When triclinic C10H16N2O8Pd (P1) is calculated with evGW0@PBEsol, the calculated min. direct gap is 5.710 eV. When orthorhombic ScAl2BP4 (Imm2) is calculated with MACE-MPA-0 (machine-learned potential), the shear modulus (VRH average) is 15.23 GPa, the modulus of elasticity (Hill average) is 42.36 GPa, the Hill-averaged Poisson ratio is 0.391, the polycrystalline longitudinal elastic wave velocity v_l is 5.756 km/s, the transverse elastic wave velocity in the polycrystal is 2.434 km/s and the Debye temperature from elastic constants is 307.8 K. We ran PBEsol+SOC on rhombohedral CdCr2SnO6 (R3) and found that its max. atomic spin moment m_s is 2.807 μ_B and its magnitude of the largest atomic orbital magnetic moment is 0.034 μ_B. We ran PET-OMat-S (machine-learned potential) on orthorhombic Sr2Ni3O5 (Cmmm) and found that its bulk modulus is 87 GPa. We ran r²SCAN on MgNa2SnTe4 (I-4) (remark: doubtful: it relaxed to a cell whose proportions differ from the given one's by over 8%) and found that its orientationally averaged effective hole mass (harmonic average) is 0.537 m_e, its shear modulus (VRH average) is 5.33 GPa, its modulus of elasticity (Hill average) is 14.60 GPa, its elastic stiffness coefficient c11 is 36.11 GPa and its elastic stiffness coefficient c12 is 18.38 GPa. We ran LAK on tetragonal Ba2CuO2Cl2 (I4/mmm) (remark: doubtful: it includes the strain energy of another functional's geometry) and found that its ΔH_f is -2.43 eV/atom. When monoclinic PtIrNiSi3 (Pm) is calculated with r²SCAN, the ρ_calc is 11.09 g/cm³, the mean nearest-neighbour (NN) spacing is 2.370 Å, the length of lattice vector a is 4.917 Å, the b-axis length is 3.378 Å, the unit-cell edge length c is 9.558 Å and the ∠(a, c) of the conventional cell is 90.12 °. When rhombohedral ZrTi3Se8 (R-3m) is calculated with r²SCAN+D3(BJ), the ΔH_f is -1.34 eV/atom. When tetragonal Ir8Cu (I4/mmm) is calculated with r²SCAN+rVV10, the mean atomic volume is 13.9 Å3/atom. We ran HSE06 on orthorhombic B3AlSb3As (Pmm2) (remark: doubtful: it includes the strain energy of another functional's geometry) and found that its ΔH_f is 0.20 eV/atom. We ran HSE06+D3 on orthorhombic hafnium triselenide (Cmcm) ((010) plane strained biaxially by -0.5%) and found that its mean atomic volume is 23.8 Å3/atom. When C14H24Ge2 (C2/m) is calculated with HSE06+D3, the length of lattice vector a is 14.10 Å, the b-axis length is 10.61 Å, the unit-cell edge length c is 5.610 Å, the ρ_calc is 1.400 g/cm³, the mean nearest-neighbour (NN) spacing is 1.135 Å and the ∠(a, c) of the conventional cell is 107.3 °. We ran r²SCAN on corundum-type Mg4Ta2O9 ((0001) plane strained biaxially by +1.5%) and found that its elastic strain energy is 5.118 meV/atom and its mean in-plane stress (negative in compression) is 5.335 GPa. When hexagonal VNi3Si2 (P-6m2) is calculated with vdW-DF, the DOS within ~0.2 eV of E_F is 0.741 states/eV per atom. When cubic LiMnAu2 (Fm-3m) (parallel spins) is calculated with GGA-PBEsol, the total magnetic moment per atom is 1.07 Bohr magnetons per atom. When hexagonal PtCu15 (P-6m2) is calculated with GGA-PBEsol (remark: without LO-TO splitting), the highest-frequency Γ mode without LO–TO splitting is 272 1/cm. We ran v2-sregTM on monoclinic Ag2SnSbSe4 (P2/m) (-3.6% equibiaxial strain in (001), other strain components zero) and found that its DOS within ~0.2 eV of E_F is 0.193 states/eV per atom. We ran MS-B86bl on tetragonal Ag8Si (I4/mmm) (remark: doubtful: it includes the strain energy of another functional's geometry) and found that its ΔH_f is 0.08 eV/atom. In experiments on unstrained LiTaO3 (R3c), the smallest direct gap is 4.9 eV (298 K). We ran r²SCAN on ferroelectric lithium metatantalate (R3c) (+2% strain applied along the [1-100] axis) and found that its calculated min. direct gap is 4.242 eV. We ran PET-OMat-S (machine-learned potential) on orthorhombic VAsSiO (Pmma) and found that its frequency of the lowest Γ-point optical mode (negative values denote imaginary frequencies) is -47.97 1/cm. We ran r²SCAN on RbLiGeF6 (P312) (+3% biaxial strain in the (11-20) plane, other dimensions held) and found that its optical transition energy (median) is 16.67 eV, its elastic strain energy is 3.848 meV/atom and its mean in-plane stress (negative in compression) is 1.875 GPa. We ran SOGGA11 on orthorhombic TaCoPtAl5 (Pmm2) and found that its mean atomic volume is 15.0 Å3/atom. When monoclinic TiNbSi4 (C2/m) ((001) plane strained biaxially by -1.5%) is calculated with r²SCAN, the mean atomic volume is 14.3 Å3/atom. When Sr2Pd4As3 (I-4m2) (+1% biaxial strain in the (001) plane, other dimensions held) is calculated with GGA-PBEsol, the calculated band gap E_g is 0.00 eV.